Crystal & Symmetry & System & Theory & Remark & Result \\
\hline
Sn2S3Se & Imm2 & +1.2% uniaxial strain along [100] & PBEsol & doubtful & hole conductivity effective mass (directional harmonic mean) 0.617 m_0 \\
CsCl-type MgPd & Pm-3m & - & LAK & doubtful & average band velocity magnitude at E$_{F}$ 6.414 10⁵ m/s \\
Ba$_{2}$LaTaO$_{6}$ & R$\bar{3}$ & +4.5% biaxial strain in the (0001) plane & PBE & without LO-TO splitting & top zone-centre optical mode 699 cm⁻¹ \\
In2PO5 & P-1 & -1.5% biaxial strain in the (001) plane, other dimensions held & PBE & - & calculated direct band gap 2.772 eV \\
CrTiZrN3 & Imm2 & +1% biaxial strain in the (001) plane & PBE & - & magnetic moment per atom 0.36 μB/atom \\
ZrPt2Se6 & P-3m1 & +2% uniaxial strain along [1-100] & PBE+D3(BJ) & - & a-axis length 3.794 Å; unit cell dimension c 15.79 Å; crystallographic density D$_{x}$ 8.167 g cm⁻³; average nearest-neighbor distance 2.577 Å; minimum first-shell coordination distance d$_{min}$ of Se 2.515 Å; d$_{max}$ from Se to its first coordination shell 2.709 Å \\
ZrTi$_{2}$MoN$_{4}$ & P4/mmm & - & MACE-MPA-0 (machine-learned potential) & - & lowest ω$_{opt}$(Γ) (< 0 if imaginary) 95.66 cm⁻¹ \\
ordered RuGe$_{0.25}$Si$_{0.75}$ & R3 & +3.6% biaxial strain in the (11-20) plane & PET-MAD-S 1.6+D3(BJ) (machine-learned potential) & - & lowest ω$_{opt}$(Γ) (< 0 if imaginary) 121.1 cm⁻¹ \\